Calculated properties

Compound	Space group	Method	Remark	Wavenumber of the most intense Raman band in the 700–1400 cm⁻¹ region [cm^-1]
BiIO₇S	P2₁/c	r2SCAN+rVV10	with a line 72% as strong at 769 cm⁻¹	707